Compound	Space group	Method	Remark	Result
Al3CoO6	Pc	r²SCAN	-	shear modulus 166 GPa; E 410 GPa
ErYO6Se	Cc	r2SCAN+rVV10	-	ΔE_f -2.64 eV atom⁻¹
Sc4B	R-3m	r²SCAN	the magnetic order is undecided	highest magnetic moment on any atom 0.45 μ_B; J_s 0.23 T; Fermi-level spin polarization magnitude 0.00 %; energetic preference for ferromagnetism over the lowest-lying alternative ordering 1 meV per magnetic atom
spinel cadmium thioindate	-	r²SCAN	-	ΔE_f -0.82 eV atom⁻¹
Ta2CO7	P-1	r2SCAN+rVV10	-	density 6.47 g/cc; energy relative to competing phases 31 meV per atom; atomisation energy per atom 7.01 eV atom⁻¹
Sc4FeMn3Cu4Lu4O20	Cm	r2SCAN+U	-	net spin moment 0.00 μ_B/atom
Ga3NiLa2	P6/mmm	r²SCAN	-	ΔE_f -0.65 eV atom⁻¹
Ba5Bi3	P63/mcm	r2SCAN+rVV10	the magnetic order is undecided	highest magnetic moment on any atom 0.06 μ_B; J_s 0.03 T